rev-vdW-DF2 run on TaSnPt2S8 (tantalum tin platinum sulfide) (P2/m), at the lattice parameters of TaSnPt2Se8 finished: D(E) averaged from about 0.4 eV below to about 0.4 eV above E_F = 0.485 states/eV per atom
LDA run on Mo2SeTe3 (Pm), (001) in-plane biaxial strain of +2% finished: D(E) averaged from about 0.4 eV below to about 0.4 eV above E_F = 0.386 states/eV per atom, strain energy = 9.611 meV atom⁻¹, direction-averaged in-plane stress σ_ip (positive for tension) = 3.123 GPa